Calculated properties

- single oxygen vacancy near the interface between (100)-oriented orthorhombic HfO2 and the amorphous Al2O3 beneath it, 1.9 Å into the amorphous Al2O3 from interface 2, at a site bonded to 3 Al: HSE06 (remark: one site in one model; shallow levels aren't counted; a lower structure may be missing) stable charge with the Fermi level at the VBM of orthorhombic HfO2 2 e, stable charge with the Fermi level at the CBM of orthorhombic HfO2 0.00 e